- rhombohedral LaAlO3(01-12) covered by tetragonal ZrO2(100): r2SCAN+rVV10 with HSE06 band edges VBO (ZrO2 − LaAlO3) -1.01 eV, CBO (ZrO2 − LaAlO3) -0.564 eV
- cubic SrPd2(111) on top of hexagonal MoS2(0001): r2SCAN+rVV10 with HSE06 band edges (remark: this method failed a lab check: a barrier's change between two metals on one substrate) barrier height Φ_Bn 0.367 eV, barrier height Φ_Bp 1.08 eV
- AlZr on amorphous Al2O3: DFT-r2SCAN (remark: a learned potential made the glass; this method failed a lab check: effective work function on HfO₂) effective metal work function 3.73 eV
- P42/mnm MgF2(110) on I4/mmm XeF2(101), fit 3: r2SCAN+rVV10 W_sep 0.400 J/m^2, shortest film–substrate distance 2.06 Å, interfacial dipole energy 0.974 eV
- GaAs(110) covered by CoSi2: DFT-r2SCAN interfacial energy 1.46 J/m^2
- cubic Au(111) grown on monoclinic ZrMo2O8(20-1): r2SCAN+rVV10 shortest film–substrate distance 2.33 Å, interfacial dipole energy -0.420 eV
- cubic TiN(100) grown on cubic GaSb(100): r2SCAN+rVV10 shortest film–substrate distance 2.02 Å, interfacial dipole energy -1.52 eV
- trigonal MgI2(0001) covered by cubic ZrO2(111): r2SCAN+rVV10 with HSE06 band edges VBO (ZrO2 − MgI2) -1.16 eV, CBO (ZrO2 − MgI2) -0.300 eV
- cubic CdTe(110) grown on cubic CaTe(100): r2SCAN+rVV10 W_sep 0.422 J/m^2, shortest film–substrate distance 2.99 Å, interfacial dipole energy 0.843 eV
- P42/mnm MnF2(110) on R-3 SbI3(10-11): r2SCAN+rVV10 W_sep 0.462 J/m^2, shortest film–substrate distance 2.36 Å, interfacial dipole energy 0.781 eV
- cubic Ag(100) grown on tetragonal MnPt(001): r2SCAN+rVV10 W_sep 3.29 J/m^2, shortest film–substrate distance 2.87 Å, contact potential -0.817 eV
- tetragonal SrWO4(112) grown on orthorhombic SrH2(100): r2SCAN+rVV10 W_sep 1.10 J/m^2, shortest film–substrate distance 2.00 Å, interfacial dipole energy -0.129 eV
- spinel zinc gallium oxide [Fd-3m]: DFT-r2SCAN net magnetic moment μ 0.0 μB/atom
- ZnYGe [P6_3/mmc], (11-28)-oriented surface: DFT-r2SCAN E_surf 1.3 J/m^2
- tetragonal AgInTe2(110) covered by tetragonal CdZnTe2(100) [zincblende (110)]: r2SCAN+rVV10 with HSE06 band edges VBO (CdZnTe2 − AgInTe2) -0.177 eV, CBO (CdZnTe2 − AgInTe2) 0.555 eV
- cubic PbS(100) grown on hexagonal SrIn2P2(0001), fit 3: r2SCAN+rVV10 W_sep 0.905 J/m^2, shortest film–substrate distance 2.48 Å, interfacial dipole energy -0.378 eV